Calculated properties

We ran r²SCAN on NaCu<sub>2</sub>HgF<sub>8</sub> (I422) and found that its Cu 3d PDOS per atom integrated over occupied states is 9.0, its E<sub>F</sub>-referenced center of mass of the occupied Cu 3d partial DOS is -2.43 eV, its Hg 5d PDOS per atom integrated over occupied states is 9.9, its E<sub>F</sub>-referenced center of mass of the occupied Hg 5d partial DOS is -4.44 eV, its F 2p PDOS per atom integrated over occupied states is 5.7 and its E<sub>F</sub>-referenced center of mass of the occupied F 2p partial DOS is -3.58 eV.
We ran r²SCAN on Sc<sub>2</sub>Si (P-62m) and found that its volume scaling exponent of the magnetic moment is 0.37 and its bulk modulus B is 84.7 GPa.
We ran r2SCAN+U on La<sub>2</sub>CuPtO<sub>6</sub> (P2<sub>1</sub>/c) and found that its fully spin-polarised energy range at the top of the valence band is 0.01 eV and its E<sub>CBM</sub>(opposite spin) − E<sub>CBM</sub> is 1.34 eV.
We ran r²SCAN on Er<sub>3</sub>NiAl<sub>3</sub>Ge<sub>2</sub> (P-62m) and found that its mean interband ε″ (800–2500 nm) is 16.
When Zr<sub>7</sub>Co<sub>2</sub>Au<sub>2</sub> (Imm2) is calculated with r²SCAN, the interband contribution to ε<sub>2</sub> at 3 eV is 15 and the interband contribution to ε<sub>2</sub> at 5 eV is 7.8.
When Ta<sub>3</sub>WRu<sub>2</sub> (P4/mmm) is calculated with r²SCAN, the mean interband ε″ (800–2500 nm) is 38.
When RbBiPo2 (R-3m) is calculated with r2SCAN+rVV10 shifted to the HSE06 gap, the zero-frequency electronic refractive index is 3.77, the clamped-ion dielectric permittivity ε(∞) is 14.2, the n(589 nm) is 4.59, the Δn (long-wavelength limit) is 0.674, the birefringence (λ = 589 nm) is 0.347 and the E<sub>onset</sub> (direct absorption, α = 1/μm) is 1.04 eV.
We ran r2SCAN+rVV10 on Y4CBi2 (I4/mmm) and found that its ⟨q<sub>Bader</sub>⟩(Y) is 1.56 e, its ⟨q<sub>Bader</sub>⟩(C) is -2.35 e and its ⟨q<sub>Bader</sub>⟩(Bi) is -1.94 e.